Computed values

- zinc- and antimony-doped TiO$_{2}$ anatase (4 Zn and 8 Sb in place of titanium in 12 formula units), lowest arrangement found, stress-free: LDA (remark: the same calculation in r2SCAN+rVV10 missed its lab check; these methods wrongly put other TiO2 phases below rutile) total-energy difference (this phase minus rutile) 358.1 meV per formula unit
- antimony- and lithium-doped TiO$_{2}$ anatase (3 Sb and 1 Li in place of titanium in 16 formula units), lowest arrangement found, stress-free: r2SCAN+rVV10 (remark: this method missed its lab check; the rutile cell can't hold a distortion that may lower it; these methods wrongly put other TiO2 phases below rutile) total-energy difference (this phase minus rutile) 78.2 meV per formula unit